When the reaction Ru(acac)3 → Ru(acac)2* + acac* (Ru(acac)3 = tris(acetylacetonato)ruthenium) on clean (111) facet of Cu (1.48 nm² cell) is calculated with r2SCAN+rVV10 (remark: this method missed its lab check on barriers; the saddle may be that of another motion), the ΔE‡ relative to the separated reactants is -0.78 eV.